| Formula | Symmetry | System | Method | Remark | Result |
|---|---|---|---|---|---|
| ScAlO3 | R3c | - | GGA-PBEsol | doubtful | me* 3.84 m0 |
| MoSn3S8 | R-3m, No. 166 | - | HSEsol | not the ground state | total magnetic moment per atom 0.17 Bohr magnetons per atom |
| ordered InSe0.5S0.5 | P-6m2, No. 187 | - | r²SCAN | doubtful: it includes the strain energy of another functional's geometry | formation energy -0.69 eV atom⁻¹ |
| GeSiN2O | P21, No. 4 | +0.75% biaxial strain in the (010) plane | GGA-PBEsol | - | cell volume per atom 13.1 A^3/atom |
| IrPt2PdSi4 | Pm, No. 6 | +2% biaxial strain in the (001) plane, other dimensions held | r²SCAN | - | N(E) within ~0.2 eV of EF 0.237 states/eV per atom; average of the two in-plane principal stresses (tension taken as positive) 7.879 GPa |
| Mg3Pb5S7Se | R3m, No. 160 | +1.6% biaxial strain in the (0001) plane | r²SCAN | - | cell volume per atom 23.9 A^3/atom |
| Mn2Au | Cmcm, No. 63 | - | PET-OMat-S (machine-learned potential) | doubtful: it relaxed to a cell whose proportions differ from the given one's by over 8% | polycrystalline shear modulus in the Voigt-Reuss-Hill approximation 39.05 GPa; Hill Young's modulus EH 95.84 GPa; Poisson's ratio (Voigt–Reuss–Hill average) 0.227; polycrystalline longitudinal sound velocity 3.157 km/s; S-wave velocity of the polycrystalline material 1.876 km/s; θD^el 249.1 K |
| ordered CdS0.5Se0.5 | P3m1, No. 156 | on the lattice of Hg2SSe | MACE-MPA-0 (machine-learned potential) | - | C44 12.70 GPa; Poisson's ratio (Voigt–Reuss–Hill average) 0.332; polycrystalline longitudinal sound velocity 3.469 km/s; S-wave velocity of the polycrystalline material 1.740 km/s; θD^el 189.0 K |
| SrFeCO2 | P4/mmm, No. 123 | spins ferromagnetic | GGA-PBE | - | total magnetic moment per atom 0.34 Bohr magnetons per atom |
| CsLuS2O8 | C2/m, No. 12 | - | PBE+D3 | doubtful | hole eff. mass (directional harmonic avg.) 4.805 m0 |
| ordered Sc0.75In0.25N | C2/m, No. 12 | -1.5% biaxial strain in the (001) plane, other dimensions held | GGA-PBEsol | - | mean NN distance 2.208 Å; shortest Sc–X distance (X in the first shell) 2.175 Å; longest Sc–neighbour distance in the first coordination sphere 2.269 Å |
| TiTaCu2 | Pmm2, No. 25 | - | GGA-PBE | - | formation energy 0.17 eV atom⁻¹ |